Calculations on 4H-Ge(10-10) surface (10.4-Å-thick slab passivated with hydrogen) with r2SCAN yield a surface formation energy with respect to the bulk and H2 molecules of 0.311 J m⁻².
Calculations on 2H-SiC(10-10) surface (13.3-Å-thick slab passivated with hydrogen) with SCAN (remark: doubtful: it includes the strain energy of another functional's geometry) yield a surface formation energy with respect to the bulk and H2 molecules of -0.021 J m⁻².
Calculations on SiGe(11-20) surface (R-3m, no. 166) (9.9-Å-thick slab passivated with hydrogen) with SevenNet-0 (machine-learned potential) yield a surface formation energy with respect to the bulk and H2 molecules of 0.117 J m⁻².